Calculated properties

[MACE-MPA-0 (machine-learned potential)] Sc2ZrZn (P4mm): bulk modulus = 55 GPa
[rev-vdW-DF2] SnTe (stannous telluride) (Cmcm, no. 63) (remark: doubtful: it relaxed to a cell whose proportions differ from the given one's by over 8%): density of states within about 0.2 eV of the Fermi level = 0.254 states/eV per atom, mean Fermi velocity = 5.458 10⁵ m/s
[DFT-PBEsol] CdSb2PbO6 (R3, no. 146) (remark: without LO-TO splitting): highest zone-center phonon = 608 cm⁻¹
[DFT-PBEsol] BaIr (R-3m, no. 166), at 2 gigapascals (remark: doubtful): magnetic moment = 0.2 μB per atom
[DFT-PBEsol] Co4AlGa2Ge (Pmmm, no. 47): bulk modulus = 195 GPa
[optB88-vdW] CsCdTlCl6 (P312), -0.75% biaxial strain in the (0001) plane: theoretical band gap = 2.4 eV
[HSE06+D3(BJ)] Zr2SnAsTe2 (P-4m2, no. 115): formation energy = -1.0 eV per atom
[PET-OMat-S (machine-learned potential)] CsK4Cl5 (Immm, no. 71): bulk modulus = 15 GPa
[hybrid DFT (HSE06)] CsAuCdSe2 (Cmme, no. 67), +1.5% biaxial strain parallel to (001), zero out-of-plane strain: theoretical band gap = 2.7 eV
[Stillinger-Weber (force field)] Cd4S2SeTe (I-42m, no. 121): volume = 28 Å³ per atom
[DFT-PBEsol] In2Al2P3As (R3m) (remark: doubtful): mean electronic relative permittivity = 10.09, long-wavelength refractive index (mean over directions) = 3.177
[hybrid DFT (HSE06)] Zr2AuP (Amm2, no. 38) (remark: without LO-TO splitting): highest zone-center phonon = 310 cm⁻¹